Calculated properties

A (10-10)-oriented surface of SmAgPb [P6_3mc] (8.5 Å thick layer) was studied in PBEsol, where its spin polarisation near the Fermi level equals 80.13 % and its maximum spin magnetic moment on a single atom equals 5.735 μ_B.
Fe2Co3Pd2 [C2/m] was studied in EAM (force field), where its θ_D from the mean sound velocity equals 330.6 K.